Computed values

orthorhombic Sn2Ga2Se5 (space group Pna21) by r²SCAN+rVV10 → calculated electronic band gap 1.55 eV
trigonal barium phosphide (space group P-3m1) by r²SCAN+rVV10 → calculated electronic band gap 0.48 eV